Calculated properties

B2H6 on fluorinated m-HfO2(-111), surface F density 18.3 × 10¹⁴ cm⁻², adsorbed without dissociation, 0.76/nm² by r2SCAN+rVV10 (remark: the surface is metastable, as it has a lower form) → shortest H(adsorbate)-Hf(surface) bond length 2.35 Å, largest adsorption-induced change in B-H bond length 0.017 Å
interstitially incorporated Ru in amorphous Ni55W45, initially placed in the largest voids and relaxed, averaged over sites by PBEsol on r2SCAN geometries (remark: not checked against measurements; a learned potential made the glass) → heat of solution relative to bulk Ru 0.02 eV, solution energy at the easiest hop's saddle against bulk Ru 2.48 eV
near-interface As dangling bond back-bonded to one Al, one Ga and one In in Al2O3/As-terminated In0.5Ga0.5As(001), 1.1 Å into the In0.5Ga0.5As from interface 1, the upper As-terminated (001) face of In0.5Ga0.5As against Al2O3, total charge -1, reaction: As-H + H in a bond of the channel → bare As + H2 by HSE06 + transition-state theory with a kT/h prefactor (remark: one path at one site in one model; the bonds that change differ from those named; the H2 is bound to the site; not checked against measurements) → log10 kf (kf in s⁻¹, ZPE-corrected) at 125 °C -2.2, log10 kf (kf in s⁻¹, ZPE-corrected) at 400 °C 4.2
gas-phase dissociative electron attachment e⁻ + BMe3(NCMe) → BMe2(NCMe)⁻ + CH3, NCMe: acetonitrile by r2SCAN-D4//ωB97X-D3(BJ) (remark: not checked against measurements) → reaction threshold energy from thermochemistry at 0 K 1.57 eV
2H-MoSe2 (P63/mmc) with a substitutional As_Se density of 3.2×10²⁰ cm⁻³ (1% of the Se sublattice), ordered uncharged dopants in a bulk layered crystal, r2SCAN+rVV10-optimized lattice of the undoped material, spin-orbit effects ignored by TASK on r2SCAN+rVV10 geometries (remark: not checked against measurements) → impurity potential seen by holes 0.25 eV from EV at a crystal momentum transfer of 0.44 Å⁻¹ (rms matrix element × V_cell) 140 eV Å³
(101) surface of α-cristobalite SiO2 with 4.9 OCH3 groups per nm², band of the symmetric C-H stretch of CH3 bonded to O (8 modes per cell), lateral cell size 1.6 nm² by rev-vdW-DF2 (remark: such values missed their lab check in r2SCAN+rVV10) → intensity-weighted average harmonic wavenumber 2916 cm⁻¹
gas-phase reaction Cu(OEt) → CuH + MeCHO by transition-state theory on PBE0-D3(BJ) (remark: not checked against measurements) → log10 of the high-pressure-limit unimolecular rate constant k∞ in s⁻¹ at 200 °C 1.7, log10 of the high-pressure-limit unimolecular rate constant k∞ in s⁻¹ at 300 °C 3.7, log10 of the high-pressure-limit unimolecular rate constant k∞ in s⁻¹ at 400 °C 5.2
gaseous Cu(O2CH)2, name: bis(formato)copper by ωB97M-V//ωB97X-D3(BJ) → ΔE for anion relaxation from the neutral geometry to a rearranged structure -1.36 eV
Si, interstitial carbon, charge +1, C2v symmetry, local vibrational mode: the 2nd highest of 2 by HSE06 at r2SCAN's lattice → harmonic wavenumber for a supercell of 64 lattice sites 863 cm⁻¹
gaseous B(OH2)⁺, singlet, cation of: aquaboron by ωB97X-D3(BJ) → Hirshfeld partial charge on boron 0.40 e, Hirshfeld charge on the aqua ligand 0.60 e
extra Ga atom in OSG (SiCOH) in which one quarter of the bridges are CH2, charge state q = +2, electron chemical potential at midgap, average over the cells' most stable sites by HSE06 on r2SCAN geometries (remark: not checked against measurements; the glass is a bond-switching model) → E_sol vs. isolated Ga atom 2.27 eV
pre-reaction adduct in the vapor-phase ligand substitution NbF5 + SiH3N(CH3)2 → Nb(N(CH3)2)F4 + SiH3F, singlet spin state by ωB97X-D3(BJ) → r(Si–F) for the bond made in the reaction 2.77 Å, silicon-fluorine bond order from Mayer analysis for the bond that the reaction forms 0.05
rock-salt YSb in Fm-3m, at the r2SCAN equilibrium geometry by LAK (remark: without dispersion, so weakly bound layers or chains may lie too far apart) → ρλ at constant λ 75.2 ×10⁻¹⁶ Ω m²
MoOCl3 + Zn → MoOCl2 + ZnCl reaction with all species adsorbed on Mo(110) by harmonic transition-state theory on RPBE//rev-vdW-DF2 (remark: only an estimate, as no saddle converged) → log10 of the site-normalized forward rate constant in s⁻¹ at unit coverages, 200 °C 6.3, log10 of the site-normalized forward rate constant in s⁻¹ at unit coverages, 300 °C 7.4, log10 of the site-normalized forward rate constant in s⁻¹ at unit coverages, 400 °C 8.2, log10(k_rev/s⁻¹) at 300 °C, per site at unit coverages 6.5
SiF2 on bare alpha-Al2O3(0001), adsorbed without dissociation, 0.73/nm² by r2SCAN+rVV10 (remark: partly dissociated, with a bond stretched by over 18%; at best metastable, as a reacted form is lower in r2SCAN+rVV10) → sum of the net atomic Bader charges over the adsorbate -0.02 e, ΔE_vac on adsorption 0.24 eV
Ge in Fd-3m, interstitial Ni at the extrinsic stacking fault on (111), charge 0 by r2SCAN (VASP) → Bader charge of Ni at the lowest-energy site in or adjacent to the fault -0.1 e, minimum Ni–Ge separation for the most stable site at or adjacent to the fault 2.323 Å, Bader charge on Ni in the bulk-like region far from the fault -0.1 e, shortest nearest-neighbour distance d(Ni–Ge) at a site remote from the fault 2.406 Å, relaxation volume at a bulk-like site far from the fault plane 7.3 Å^3
In-Ga-O in the amorphous phase (In:Ga at. ratio 2:1), O atom (bonded to 3 In and 1 Ga; 2.40 Å from the defect) at interstitial H (charge -1; as H on metal; nearest metals In at 1.9 Å, In at 2.0 Å, In at 2.4 Å, Ga at 2.7 Å and Ga at 3.2 Å) by LAK on r2SCAN geometries (remark: such values missed their lab check; a learned potential made the glass; usually not the lowest form at this charge) → ¹⁷O C_Q -1.98 MHz
one chlorine atom introduced into the amorphous WSi2 structure, zero-point energy omitted, average of the model structures by DFT (r2SCAN) (remark: not checked against measurements; the glass itself settled at a site, which makes this unsure; a site's energy may be too low, if the glass itself settled; a most stable site has a host atom moved to another place, and a lower one may have been missed; a learned potential made the glass) → solution energy per atom at the most stable site relative to Cl2 gas 0.71 eV
β-Ga2O3, vacancy-nitrogen pair (V_Ga–N_O), charge +3, spin 1/2, on the Ga site with 4 O at a mean 1.84 Å and the O site with 3 Ga at a mean 1.91 Å, about Cs symmetry, nucleus: Ga with 5 O at 1.89 to 2.04 Å, 3.22 Å from the atom with the most spin by r2SCAN on HSE06 geometries (remark: the isotropic part lacks core polarization; in a test radical the isotropic part was over 25% off the all-electron value) → ⁶⁹Ga isotropic hyperfine coupling 12.1 MHz, axial hyperfine coupling constant b of ⁶⁹Ga (with A∥ = a + 2b) 1.61 MHz
O interstitial in amorphous In-Ga-Zn-O (In:Ga:Zn = 1:4:1), at a site where it rests at charge 0 as a peroxide ion, with O bonded to In at 2.17 Å, In at 2.23 Å, and O bonded to Ga at 1.93 Å, Ga at 2.02 Å by HSE06 (relaxed in HSE06) (remark: a learned potential made the glass; not checked against measurements, and a related check on crystals missed; one site in one model) → (0/-) charge transition level below the CBM 0.82 eV, (-/2-) charge transition level below the CBM 1.46 eV, (0/2-) charge transition level above the VBM 1.76 eV, (0/-) charge transition level above the VBM 2.09 eV, (-/2-) charge transition level above the VBM 1.44 eV
amorphous InGaZnO4 of low density (5.24 g/cm³), O atom (neighbours Ga at 1.87 Å (which has 3 O), Ga at 2.01 Å (5 O), In at 2.02 Å (4 O); 3.29 Å from the defect) at an O vacancy (charge +1; the missing O was bonded to 1 Ga and 3 Zn; nearest metals Ga at 1.8 Å, Zn at 2.5 Å, Zn at 2.5 Å, Zn at 2.7 Å and Zn at 3.7 Å) by DFT (r2SCAN) (remark: not checked against measurements; a learned potential made the glass; this form is never the stable one in HSE06) → oxygen-17 isotropic hyperfine coupling (HFC) -54.9 MHz, ¹⁷O hyperfine tensor eigenvalue closest to zero -45.3 MHz, intermediate-magnitude principal component of the oxygen-17 hyperfine interaction -46.3 MHz, ¹⁷O hyperfine coupling Azz (largest-magnitude principal value) -73.1 MHz
Ni2Al3 in P-3m1, chlorine substitutional on aluminum, Al 1a site by RPBE + defect scattering theory (remark: not checked against measurements) → orientationally averaged specific residual resistivity (dilute limit) 20.8 μΩ cm per at.%
In-Ga-Zn oxide (amorphous, 4:2:3 metal atomic ratio), O atom (bonded to 2 In and 2 Zn; 3.08 Å from the defect) at an O vacancy holding one H (charge -1; as H on metal; the missing O was bonded to 3 In and 1 Zn; nearest metals In at 1.9 Å, In at 2.2 Å, In at 2.2 Å, In at 2.4 Å and Zn at 2.9 Å) by DFT (r2SCAN) (remark: not checked against measurements; a learned potential made the glass; it may ionize in a larger cell; metals trap two of the electrons, and in HSE06 such forms are almost never as stable as charge +1; without the cell's charged background, about 0.2 eV higher per unit of positive charge; with the core hole its sign may differ) → initial-state O 1s core-level shift (CLS) from the mean O binding energy in the defect-free film 0.69 eV, initial-state contribution to the O 1s binding energy shift, referenced to the same atom with no defect present 0.33 eV
Al, substitutional manganese by DFT (PBEsol) (remark: this method missed its lab check) → formation energy relative to the unstrained crystal at -1.5% hydrostatic volume strain -81 meV, formation energy relative to the unstrained crystal at +1.5% hydrostatic volume strain 78 meV, formation energy relative to the unstrained crystal at +2% biaxial strain in the (111) plane 117 meV, formation energy relative to the unstrained crystal at -1% strain under [100] uniaxial stress -13 meV, formation energy relative to the unstrained crystal at +1% strain under [100] uniaxial stress 19 meV
gas-phase CO⁺ formation via e⁻ + Ir(SiH3)(CO) → Ir(SiH3) + CO⁺ + 2e⁻ by ωB97M-V//ωB97X-D3(BJ) (remark: not checked against measurements; includes a large, rough spin-orbit shift) → reaction threshold energy from thermochemistry at 0 K 16.38 eV
vapor-phase ligand metathesis of SiH2I2 with AlCl3 giving SiHClI2 and AlHCl2 by transition-state theory with Eckart tunneling on PBE0-D3(BJ)//ωB97X-D3(BJ) (remark: not checked against measurements) → log₁₀[k∞(100 °C)/(cm³ molec⁻¹ s⁻¹)] -22.6, log₁₀[k∞(200 °C)/(cm³ molec⁻¹ s⁻¹)] -21.1, log₁₀[k∞(300 °C)/(cm³ molec⁻¹ s⁻¹)] -20.1, log₁₀[k∞(400 °C)/(cm³ molec⁻¹ s⁻¹)] -19.4
O-site-doped ZnO (P63mc, [F]/([F]+[O]) = 6.25%, N_F = 2.6×10²¹ cm⁻³), neutral dopants on a regular lattice, r2SCAN cell of the dopant-free crystal, SOC off by HSE06 on r2SCAN geometries (remark: not checked against measurements) → electron Fermi energy referenced to the conduction band edge 1.795 eV
vapor-phase CH3OH addition to RuO4 producing RuO3(CH3O)(OH) by ωB97X-D3(BJ) → Hirshfeld partial charge on the Ru atom of the first reactant 1.07 e, H–O bond length (reacting bond, second reactant) 0.96 Å, Mayer bond index for the H-O bond that reacts in the second reactant 0.98
free-standing rutile (P42/mnm) TiO2(001) slab with 10 cation layers, 2×2 supercell, 4 HCl adsorbed on each surface per 84 Å² cell by r2SCAN+rVV10 (remark: the same calculation in HSE06 missed its lab check; sensitive to the arrangement of H; the k-mesh can miss a band edge) → depth of the bulk valence band maximum below the average of the two surface vacuum levels 8.01 eV
intermediate in the aqueous cleavage of the Si-N bond of SiH(OH)2-NHSiH3 (a cluster model of silicon nitride) by acid hydrolysis with H3O⁺, 3 further explicit waters, etchant at 1 mol/L, associative path; at this point: adduct by B3LYP-D4/C-PCM → silicon–nitrogen separation along the bond to the leaving group 1.967 Å
InAs, tin substitutional on arsenic, 1×10²⁰ cm⁻³ of defects in the -1 charge state, neglecting phonon-carrier scattering by PBEsol (partly with r2SCAN force constants) + T-matrix and Boltzmann transport (remark: the same calculation in r2SCAN missed its lab check on dopants that give free carriers; the defect's scattering is probably a little low; the host's gap nearly or wholly closes in this functional) → lattice contribution to the thermal conductivity at 200 K 21.5 W m-1 K-1, lattice contribution to the thermal conductivity at 400 K 10.7 W m-1 K-1, lattice contribution to the thermal conductivity at 600 K 6.90 W m-1 K-1
dissociation of adsorbed SiBrI2 into SiI2* and Br* on Si-terminated t-WSi2(112) (tetragonal) by optB88-vdW//rev-vdW-DF2 (remark: the same calculation in rev-vdW-DF2 missed its lab check; the saddle has no imaginary mode on a rigid slab) → ETS − EIS, with the adsorbed reactant as initial state 0.09 eV